First-principles data

ZnAg$_{5}$ (space group P4/mmm) by LDA → atomic volume 16 Å³ per atom
Mg$_{2}$ZnTe$_{3}$ (space group P$\bar{3}$m1) by PBEsol → atomic volume 25 Å³ per atom